formula, system, method, remark, maximum harmonic frequency ω_max [cm-1]
Zn(C3H4N2)2(OH)(H2O)2⁺ (aq), "trigonal bipyramidal, singlet, ligand bound by 2 ring N, protonated at ring N ×2; ligand, in any protonation state: pyrazole", B3LYP-D4/C-PCM with no outer waters, -, 3839
uncharged aqueous species [Ru(NO3)2(OH)(H2O)3], "octahedral, doublet, ligand bound by 2 O; ligand, in any protonation state: nitrate", B3LYP-D4/C-PCM with no outer waters, -, 3786
aqueous [Zr(C4H4O5)(H2O)5]²⁺, "distorted capped trigonal prismatic, singlet, ligand bound by 1 alcohol O and 1 carboxyl O, protonated at carboxyl O; ligand, in any protonation state: L-malate", B3LYP-D4/C-PCM with no outer waters, -, 3810
[Co(C2H3O2)3(H2O)3]⁻(aq), "octahedral, quartet, ligand bound by 3 carboxyl O; ligand, in any protonation state: acetate", B3LYP-D4/C-PCM with no outer waters, -, 3807
uncharged aqueous species [Mn(C6H6O7)(H2O)3], "octahedral, sextet, ligand bound by 1 alcohol OH and 2 carboxyl O, protonated at carboxyl O and coordinated alcohol O; ligand, in any protonation state: citrate", B3LYP-D4/C-PCM with no outer waters, -, 3830
aqueous [Co(C6H6O7)(H2O)3]⁺, "octahedral, singlet, ligand bound by 1 alcohol OH and 2 carboxyl O, protonated at carboxyl O and coordinated alcohol O; ligand, in any protonation state: citrate", B3LYP-D4/C-PCM with no outer waters, a species may have a lower form, 3777
uncharged aqueous species [Zn(C7H4O3)(H2O)4], "octahedral, singlet, ligand bound by 1 carboxyl O and 1 phenolic O; ligand, in any protonation state: salicylate", B3LYP-D4/C-PCM with no outer waters, -, 3832
aqueous [Fe(C2HO4)(H2O)4]⁺, "octahedral, quintet, ligand bound by 2 carboxyl O, protonated at carboxyl O; ligand, in any protonation state: oxalate", B3LYP-D4/C-PCM with no outer waters, -, 3833
uncharged aqueous species [NbO(C2HO4)(C2O4)(H2O)2], "distorted pentagonal bipyramidal, singlet, ligand bound by 4 carboxyl O, protonated at carboxyl O; ligand, in any protonation state: oxalate", B3LYP-D4/C-PCM with no outer waters, -, 3788
[Ta(C2O4)3(H2O)2]⁻(aq), "dodecahedral, singlet, ligand bound by 6 carboxyl O; ligand, in any protonation state: oxalate", B3LYP-D4/C-PCM with no outer waters, -, 3797
[Hf(C10H14N2O8)(H2O)2]²⁺(aq), "square antiprismatic, singlet, ligand bound by 2 amine N and 4 carboxyl O, protonated at carboxyl O ×2; ligand, in any protonation state: ethylenediaminetetraacetate", B3LYP-D4/C-PCM with no outer waters, -, 3816
uncharged aqueous species [Mn(C2H3O2)2(H2O)3], "distorted octahedral, sextet, ligand bound by 3 carboxyl O; ligand, in any protonation state: acetate", B3LYP-D4/C-PCM with no outer waters, -, 3833
Ce(C5H7O2)2(H2O)4⁺ (aq), "square antiprismatic, doublet, ligand bound by 4 carbonyl O; ligand, in any protonation state: acetylacetonate", B3LYP-D4/C-PCM with no outer waters, -, 3841
Sn(C6H4O2)(OH)4²⁻ (aq), "octahedral, singlet, ligand bound by 2 phenolic O; ligand, in any protonation state: catecholate", B3LYP-D4/C-PCM with no outer waters, -, 3803